Computed values

## (10-1)-oriented Bi₅S₇ surface [C2/m]
r2SCAN+rVV10 results
remark: perhaps lowered by a distortion
surface energy: 0.4 J/m2

## (111)-oriented β-ditantalum hydride surface
DFT (r2SCAN) results
surface energy: 2.6 J/m2

## (11-26)-oriented NiTi₃S₆ surface [R-3]
DFT (r2SCAN) results
surface energy: 0.4 J/m2

## (20-21)-oriented SrRh₆Si₄ surface [P-6m2]
DFT (r2SCAN) results
surface energy: 1.8 J/m2

## SrPtIn [Pnma], (101) surface
r2SCAN+rVV10 results
surface energy: 0.9 J/m2

## (013)-oriented MnFeGa surface [Pnma]
DFT (r2SCAN) results
surface energy: 1.8 J/m2

## (001)-oriented TaNbSe surface [P4/nmm]
r2SCAN+rVV10 results
surface energy: 0.3 J/m2

## (01-12)-oriented Ga₃PSe₃ surface [R3m]
r2SCAN+rVV10 results
remark: may be polar
surface energy: 0.7 J/m2

## CuMnGaS3 [Cm], (51-2) surface
DFT (r2SCAN) results
surface energy: 0.6 J/m2

## (10-10)-oriented Sr₃Ga₂O₆ surface [R-3m]
DFT (r2SCAN) results
remark: perhaps lowered by a distortion
surface energy: 1.0 J/m2

## (10-11)-oriented Sc₃Rh₄Zn surface [R-3m]
DFT (r2SCAN) results
surface energy: 2.0 J/m2

## (10-10)-oriented D019 MoIr₃ surface
DFT (r2SCAN) results
surface energy: 3.1 J/m2

## (110)-oriented Li₅NbO₅ surface [C2/m]
DFT (r2SCAN) results
surface energy: 0.7 J/m2

## NdB₆ (neodymium hexaboride) [Pm-3m], (110) slab
DFT (r2SCAN) results
surface energy: 1.8 J/m2

## (10-1)-oriented NiRhB surface [C2/m], non-spin-polarized
DFT (r2SCAN) results
surface energy: 2.2 J/m2

## (11-20)-oriented Y₉Al₅S₂₁ surface [R3]
DFT (r2SCAN) results
surface energy: 0.7 J/m2